Crystal; Symmetry; System; Theory; Remark; Result
CeRuSn; C2/m; (0 0 1) surface, slab thickness = 9.6 Å; HSE06; doubtful: it includes the strain energy of another functional's geometry; γ_surf 1.2 J/m2
TiAl8; I4/mmm; (0 0 1) surface, slab thickness = 7.8 Å; r²SCAN; -; work function Φ 4.3 eV
Sr2AuGe3; Fmmm; neutral Au vacancy, 24-atom cell, from the pure elements; r2SCAN+SOC; doubtful: it includes the strain energy of another functional's geometry; E_form 1.4 eV
Zr2FePd; P4/mmm; (1 1 0) surface, slab thickness = 6.8 Å; r²SCAN; -; "nearest-neighbor distance averaged over all atoms 2.722 Å; film thickness measured between the outermost atomic centers 4.665 Å; shortest interatomic distance d_min 2.593 Å"
Hf2TiCrN4; I-4m2; (100) surface, 8.8 Å film; r²SCAN; -; "average DOS within approximately ±0.2 eV of the Fermi level 0.245 states/eV per atom; spin polarization near the Fermi level 2.15 %; maximum atom-resolved spin moment 3.115 μB"
Ti2C; -; (100) thin film, thickness t ≈ 10 Å; HISS; -; computed bandgap energy 0.0 eV
Hg2GeSe4; I-4; Ga-on-Hg substitution (site 2 of 2), substituted fraction x = 1/10; PET-OMAD-S+D3(BJ) (machine-learned potential); -; ΔE_sub -0.8 eV
Sc6O5; C2/m; (010) surface, 4.7 Å film; PBEsol; -; γ_surf 1.8 J/m2
Cd2Al3InO8; R-3m; -; sX-LDA; doubtful: it includes the strain energy of another functional's geometry; energy relative to the composition-weighted average of CdIn2O4 and CdAl2O4 in their Fd-3m forms 24.16 meV/atom
TiAl3; I4/mmm; Bi substituting for Ti (site 2 of 2), 25% Bi; HSE12s; -; average DOS within approximately ±0.4 eV of the Fermi level 0.291 states/eV per atom
stannite Cu2ZnSnS4; -; Rh-on-Sn substitution, substituted fraction x = 1/5; PET-OMat-S (machine-learned potential); -; ΔE_sub 1.3 eV
Y2Fe3Al; R-3m; -; r²SCAN; -; "average DOS within approximately ±0.4 eV of the Fermi level 0.934 states/eV per atom; spin polarization near the Fermi level -40.40 %; maximum atom-resolved spin moment 2.179 μB"
In3As2Sb; Cmc2_1; (1 1 0) surface, slab thickness = 13.0 Å; r²SCAN; -; conduction band minimum below the vacuum level 4.1 eV
Sc9HfAl2; P4/mmm; neutral Al self-interstitial, 24-atom supercell, referenced to the pure elements; PET-OMat-S (machine-learned potential); -; E_form 1.7 eV
L12 NbRh3; -; -; LDA; -; average DOS within approximately ±0.4 eV of the Fermi level 0.645 states/eV per atom
Ta2NbN3; Amm2; -; PBEsol; -; ΔH_f -1.4 eV atom⁻¹